- V2RhCo in P4/mmm: DFT (r2SCAN) density of states N(E) averaged over approximately EF ± 0.2 eV 1.102 states/eV per atom, Fermi velocity averaged over the Fermi surface 3.333 10⁵ m/s
- MoTiSiC3 in P3m1: DFT (PBEsol) volume per atom 11.9 Å³ per atom